formula  space group  case  method  result
LiInO  C2/m, No. 12  at 8 GPa  PET-OMat-S (machine-learned potential)  atomic volume 14.8 Å3/atom
Ga₅AlAs₅Bi  P3m1, No. 156  -  PBE  formation energy -0.27 eV atom⁻¹